First-principles data

Formula	Symmetry	Case	lab value	Theory	Result
SnPb2Ge8Si3	Cm	-	-	r²SCAN	computed electronic band gap 0.0 eV
(010)-oriented Mg3ZnCd2Te6 surface	Cm	slab thickness = 20.4 Å	-	r²SCAN	valence band maximum below the vacuum level 5.8 eV
ordered Sn0.5Ge0.5	F-43m	-	-	LDA	volume per atom 27 A^3/atom
PbFCl-type zirconium oxysulfide	-	neutral interstitial H atom (H(i)), vs. pure elements, 48 atoms/cell	-	MACE-MPA-0+D3(BJ) (machine-learned potential)	formation energy 1.4 eV
L21 LuAu2In	-	neutral missing In atom (VIn), vs. pure elements, 32 atoms/cell	-	r²SCAN	formation energy 1.6 eV
(110)-oriented zinc-blende mercury selenide surface	-	slab thickness = 11.1 Å	bulk HgSe (F-43m): band gap = 0.0 eV (zero-gap material)	HSE06+D3(BJ)	computed electronic band gap 0.9 eV
MgZn2O3	P3m1	-	-	PBE	cell parameter a 3.294 Å; cell length c 15.75 Å
2H-molybdenum disulfide	-	W at the Mo position (WMo), +1.5% (0001) epitaxial strain, dopant fraction 1/8	-	PBE+D3(BJ)	energy of substitution 0.1 eV